Simulation summary

alpha-quartz SiO2 (space group P3221), B on Si's site next to N on O's site, charge +1, spin 1/2, about C1 symmetry, nucleus: O with 2 Si at 1.59 to 1.62 Å, 3.57 Å from the atom with the most spin by DD-PBE0 on HSE06 geometries → isotropic ¹⁷O HFCC -2.48 MHz, A_dip(¹⁷O) (A∥ = A_iso + 2A_dip) -2.56 MHz, ¹⁷O CQ -5.44 MHz, atomic spin population (Voronoi partitioning) 0.012 electrons
monoclinic hafnium oxide, tungsten-on-hafnium substitution, charge -1, spin 3/2, about C1 symmetry, nucleus: O with 2 Hf at 2.03 to 2.11 Å and 1 W at 2.11 Å, 2.11 Å from the atom with the most spin by DD-PBE0 on HSE06 geometries → isotropic ¹⁷O HFCC 2.27 MHz, A_dip(¹⁷O) (A∥ = A_iso + 2A_dip) 1.32 MHz, ¹⁷O CQ -2.18 MHz, atomic spin population (Voronoi partitioning) 0.087 electrons